{"compound": "tetragonal Ni₅InTe", "space_group": "P4/mmm", "system": "neutral hydrogen in an interstitial position, periodic cell with 28 atoms", "method": "HSE12s", "density of states within about 0.4 eV of the Fermi level [states/eV per atom]": 0.394}
{"compound": "tetragonal LaYIn₆", "space_group": "P4/mmm", "method": "LDA", "density of states within about 0.4 eV of the Fermi level [states/eV per atom]": 0.452}
{"compound": "Ni7As2Te", "space_group": "I4/mmm", "system": "Zn substituting for Ni (12-fold site), 2.86% Zn", "method": "PBEsol", "density of states within about 0.4 eV of the Fermi level [states/eV per atom]": 0.723}
{"compound": "trigonal Ta₂MoSi₂C₅", "space_group": "P3m1", "system": "neutral vacancy on the silicon sublattice (site 2 of 2), periodic cell with 40 atoms", "method": "r2SCAN+SOC", "density of states within about 0.4 eV of the Fermi level [states/eV per atom]": 0.403}
{"compound": "monoclinic ZrTiSe₄", "space_group": "P2/m", "system": "gallium incorporated on the titanium sublattice, 1-in-4 replacement", "method": "r2SCAN+rVV10", "density of states within about 0.4 eV of the Fermi level [states/eV per atom]": 0.235}
{"compound": "YSnSe2O", "space_group": "Cmme", "system": "Zr substituting for Y, 1 in 6", "method": "rVV10", "density of states within about 0.4 eV of the Fermi level [states/eV per atom]": 0.154}
{"compound": "cubic Sr₂TiRuO₆", "space_group": "Fm-3m", "system": "neutral vacancy on the ruthenium sublattice, periodic cell with 40 atoms", "method": "HSE06", "density of states within about 0.4 eV of the Fermi level [states/eV per atom]": 0.077, "spin polarisation near the Fermi level [%]": 98.98, "net spin moment of the cell [μB]": 8, "largest spin moment on one atom [μB]": 1.785}
{"compound": "rhombohedral Mn₂FePd₃Ni₃", "space_group": "R32", "method": "r2SCAN+rVV10", "remark": "not the ground state", "density of states within about 0.4 eV of the Fermi level [states/eV per atom]": 0.702, "spin polarisation near the Fermi level [%]": -55.16, "largest spin moment on one atom [μB]": 3.874}